r2SCAN+rVV10 predicts that tetragonal magnesium thiogallate (I4̄) has a net spin moment of 0.00 μ_B/atom. r2SCAN meta-GGA gives cubic In1 Lu2 Ni1 (Fm3̄m) a calculated VBM–CBM gap of 0.00 eV. r2SCAN meta-GGA gives rhombohedral C7 Os2 W10 (R3̄m) a net spin moment of 0.00 μ_B/atom. r2SCAN+U gives CaMo2O4 (Fd-3m) a crystallographic density D_x of 5.15 g cm⁻³ and an energy relative to competing phases of 14 meV/atom. HSE06 hybrid DFT predicts that rhombohedral Br6 Ca1 Pb2 (R3̄m) has a calculated minimum direct energy gap of 3.52 eV. DFT (PBEsol) predicts that Ti3Ga4 (I4/mmm) has an atomic volume of 15.7 Å3/atom. r2SCAN meta-GGA predicts that RbLiPt (P4/nmm) has a crystallographic density D_x of 6.32 g cm⁻³, an energy relative to competing phases of 235 meV/atom and a cohesive energy of the solid of 2.86 eV atom⁻¹. r2SCAN+rVV10 predicts that triclinic As1 H3 O4 (P1) (non-spin-polarized) has a crystallographic density D_x of 3.41 g cm⁻³ and a cohesive energy of the solid of 3.82 eV atom⁻¹. r2SCAN+U gives hexagonal Br3 Cs1 V1 (P6₃/mmc) a calculated minimum direct energy gap of 3.17 eV. DFT (PBE) predicts that monoclinic Li1 Lu1 O6 Si2 (C2/c) has a crystallographic density D_x of 4.57 g cm⁻³, an energy relative to competing phases of 25 meV/atom and a cohesive energy of the solid of 6.27 eV atom⁻¹. r2SCAN+rVV10 gives Cu2SnS3 (P1) a crystallographic density D_x of 4.79 g cm⁻³, an energy relative to competing phases of 29 meV/atom and a cohesive energy of the solid of 3.91 eV atom⁻¹. In experiments on it, the density is 4.75 g/cm³ (mohite, calculated from cell, X-ray). r2SCAN+rVV10 predicts that rhombohedral Bi1 Rb1 Se2 (R3̄m) has a calculated VBM–CBM gap of 1.43 eV. DFT (PBE) gives orthorhombic I1 La4 O4 Sb1 (Cmmm) an E_form of -2.84 eV atom⁻¹. the RPA on formation and cohesion (on PBEsol's orbitals) gives orthorhombic Ca2 Cu1 Li7 N4 (Imm2) an E_coh (RPA) of 3.07 eV atom⁻¹ and a RPA formation energy of -0.51 eV atom⁻¹. r2SCAN+rVV10 gives tetragonal Cs2 I7 Na1 (I4/mmm) a calculated minimum direct energy gap of 1.04 eV. r2SCAN+rVV10 predicts that Cs4Bi2MnCl12 (R-3m) has a crystallographic density D_x of 4.03 g cm⁻³, an energy relative to competing phases of -2 meV/atom and a cohesive energy of the solid of 3.30 eV atom⁻¹.